Computed values

MoSi₂ [No. 180], cleavage on the (10-11) plane, C40, cut sharing the atoms of one plane between the two halves, Si outermost on each
functional: r2SCAN
remark: not checked against measurements; r2SCAN probably overstates the clean faces' magnetism; treated as a metal, though r2SCAN gives it a small gap
relaxed work of separation W_sep in the 1×1 surface cell (both surfaces combined): 4.29 J/m²

GaP [No. 186], cleavage on the (10-10) plane, wurtzite phase, interplanar distance 2.22 Å at the cut, each surface terminated by Ga and P
functional: r2SCAN
remark: not checked against measurements
relaxed work of separation W_sep in the 1×1 surface cell (both surfaces combined): 1.564 J/m²
rigid decohesion energy (sum over both surfaces, no relaxation): 2.54 J/m²
maximum traction under rigid separation: 18.6 GPa
opening displacement at peak traction: 0.55 Å
unrelaxed cleavage energy per broken bond: 1.93 eV

Si₂Ti [No. 180], cleavage on the (01-12) plane, C40 structure, cut between atomic planes 0.44 Å apart, with 1 Si per cell outermost on one side and 2 Si per cell on the other
functional: PBEsol on rescaled r²SCAN geometries
remark: not checked against measurements; may be of another magnetic state
relaxed work of separation W_sep in the 1×1 surface cell (both surfaces combined): 4.52 J/m²
rigid decohesion energy (sum over both surfaces, no relaxation): 4.97 J/m²
ideal cleavage strength (rigid separation, estimated at the opening where the r2SCAN stress peaks): 32.3 GPa

MoP [No. 187], cleavage on the (11-20) plane, WC structure, interlayer spacing of 1.62 Å at the cut, mixed Mo/P termination on both faces
functional: r²SCAN+rVV10 on r²SCAN geometries
remark: not checked against measurements; r2SCAN probably overstates the clean faces' magnetism; may depend on the slab's thickness
relaxed work of separation W_sep in the 1×1 surface cell (both surfaces combined): 5.71 J/m²

Pb [No. 225], cleavage on the (111) plane, interlayer spacing 2.88 Å at the cleavage plane
functional: r²SCAN+rVV10 on r²SCAN geometries
remark: not checked against measurements
relaxed work of separation W_sep in the 1×1 surface cell (both surfaces combined): 0.900 J/m²
rigid decohesion energy (sum over both surfaces, no relaxation): 0.975 J/m²
ideal cleavage strength (rigid separation, estimated at the opening where the r2SCAN stress peaks): 4.83 GPa

HfN [No. 225], cleavage on the (111) plane, cleaved between atomic layers 1.31 Å apart, one surface N-terminated and the other Hf-terminated
functional: r2SCAN
remark: not checked against measurements; r2SCAN probably overstates the clean faces' magnetism
relaxed work of separation W_sep in the 1×1 surface cell (both surfaces combined): 5.37 J/m²
rigid decohesion energy (sum over both surfaces, no relaxation): 9.35 J/m²
maximum traction under rigid separation: 56.5 GPa
opening displacement at peak traction: 0.72 Å
unrelaxed cleavage energy per broken bond: 1.72 eV